DFT results

compound, space group, functional, formation energy [eV/atom]
ScFe3C, Pm-3m, r2SCAN meta-GGA, 0.00